Compound, Space group, Method, Result
Br2 Ca1 Hg1, "R-3m, No. 166", r2SCAN+rVV10, hole mass (in the ab plane) 1.2 m_e; hole mass (along c) 20 m_e
Al3 Au2 Hf2 Pt1 Zr1, "Amm2, No. 38", DFT-r2SCAN, states at the Fermi level per eV per atom of its element (Hf 5d) 0.49; states at the Fermi level per eV per atom of its element (Zr 4d) 0.57; states at the Fermi level per eV per atom of its element (Pt 5d) 0.10; states at the Fermi level per eV per atom of its element (Au 5d) 0.080; states at the Fermi level per eV per atom of its element (Al 3p) 0.19
Al2 Cu2 Nb1 Ta1, "Amm2, No. 38", DFT-r2SCAN, states at the Fermi level 0.45 per eV per atom
Ir1 Rh3 V12, "Pmmm, No. 47", DFT-r2SCAN, theoretical band gap with spin-orbit coupling 0.00 eV